First-principles data

We ran r²SCAN+rVV10 on the etch step (*O)2SiF2 + CF2(g) → (*O)SiF2-CF2-*O (CF2 inserting into the Si-O back bond; once the site has reacted with 1 HF) on amorphous SiO₂ slab carrying 4.1 F atoms per nm² of surface (site with one Si having initial d(Si–F) = 1.56, 1.57 Å and d(Si–O) = 1.60, 1.60 Å, breaking the 1.60 Å bond, cell area 1.45 nm²) (remark: one patch of a glass that a learned potential made; one site of one small amorphous model; the surface is metastable, as it has a lower form) and found that its Si-C distance at the transition state (a bond that the reaction forms) is 1.92 Å, its O-C distance at the transition state (a bond that the reaction forms) is 1.79 Å and its silicon–oxygen separation in the transition state for the bond that breaks is 1.84 angstrom.